First-principles data

[PBEsol on r2SCAN geometries] MoSi2 [I4/mmm], Ge substituting for Si at the (110) stacking fault, with a shift of 1/4[1-11] (remark: not checked against measurements): E_seg at the site nearest the fault plane, negative for binding = 0.051 eV, minimum segregation energy among sites near the fault, negative if attractive = -0.003 eV
[harmonic transition-state theory on rev-vdW-DF2] reaction BH3* + F* → BH2* + HF* on the Mo(321) surface (remark: this method missed its lab check on barriers): log10 of the forward rate constant in site⁻¹ s⁻¹ at 200 °C and unit coverages = -4.6, log10 of the forward rate constant in site⁻¹ s⁻¹ at 300 °C and unit coverages = -1.4, log10 of the forward rate constant in site⁻¹ s⁻¹ at 400 °C and unit coverages = 0.8, log10 of the reverse rate coefficient in s⁻¹ per surface site at 300 °C, for unit coverages of the reacting species = 10.9